DFT results

Q: What does r2SCAN give for Hf7Si (Fmmm)?
A: The ρ_calc is 12.63 g/cc and the DOS at the Fermi level is 0.50 per eV per atom.

Task: estimate the r2SCAN result for Mg3Si9B36C (R3m).
Answer: ρ_calc 2.51 g/cc, energy relative to the most stable decomposition products -2 meV/atom and cohesive energy 5.80 eV atom⁻¹

Q: What does r2SCAN give for Ti3C (P42/mnm)?
A: The ρ_calc is 4.45 g/cc, the cohesive energy is 5.89 eV atom⁻¹ and the DOS at the Fermi level is 0.731 per eV per atom.

Task: estimate the r2SCAN result for Au2Mo4Ca (I4/mmm).
Answer: ρ_calc 10.39 g/cc, energy relative to the most stable decomposition products 837 meV/atom, cohesive energy 3.98 eV atom⁻¹ and DOS at the Fermi level 0.53 per eV per atom

Task: estimate the r2SCAN result for Ca3LaMn2Ge2O12 (P-1).
Answer: ρ_calc 5.41 g/cc, energy relative to the most stable decomposition products 56 meV/atom, cohesive energy 5.56 eV atom⁻¹ and DOS at the Fermi level 0.07 per eV per atom

Task: estimate the r2SCAN+U+rVV10 result for RuCoF6 (P-1).
Answer: ρ_calc 4.74 g/cc and energy relative to the most stable decomposition products -35 meV/atom

Q: What does r2SCAN+rVV10 give for AlTiAs2 (P3m1)?
A: The ρ_calc is 4.70 g/cc, the energy relative to the most stable decomposition products is 74 meV/atom, the cohesive energy is 4.47 eV atom⁻¹ and the DOS at the Fermi level is 0.31 per eV per atom.

In experiments on CaS (Fm-3m), the density is 2.58 g/cm³ (oldhamite, specific gravity) and the cohesive energy is 4.85 eV per atom (rock-salt).
Task: estimate the r2SCAN result for rock-salt CaS (Fm-3m).
Answer: ρ_calc 2.59 g/cc, energy relative to the most stable decomposition products -399 meV/atom and cohesive energy 4.98 eV atom⁻¹